{"formula": "Co3Zr", "sg": "R-3m, rhombohedral", "xc": "r²SCAN", "formation energy from the elements [eV atom⁻¹]": -0.16}